Simulation summary

ZrP2S6 (Fdd2) by PET-MAD-S 1.6 (machine-learned potential) → lowest zone-center optical phonon frequency (negative if imaginary) 34.77 1/cm
ordered Cd₀.₅Hg₀.₅Se (P-4m2, No. 115) by PET-OMat-S (machine-learned potential) → lowest zone-center optical phonon frequency (negative if imaginary) 27.97 1/cm
WMoS₂Se₂ (P-6m2, No. 187), ε_[1-100] = +2%, uniaxial by PET-OMat-S+D3(BJ) (machine-learned potential) → lowest zone-center optical phonon frequency (negative if imaginary) 23.47 1/cm
NbRuSi (F-43m, No. 216) by DFT (PBEsol) → lowest zone-center optical phonon frequency (negative if imaginary) 203.2 1/cm